r2SCAN with independent particles and HSE06's gap gives orthorhombic CdSO4 (#63) (gap: HSE06, wavelength: 589, thickness: 500) an ion-clamped dielectric constant within the independent-particle approximation (IPA) of 2.92.
r2SCAN+rVV10 with independent particles and HSE06's gap predicts that hexagonal CsCdPO4 (#173) (gap: HSE06, wavelength: 589, thickness: 500) has an ion-clamped dielectric constant within the independent-particle approximation (IPA) of 2.67.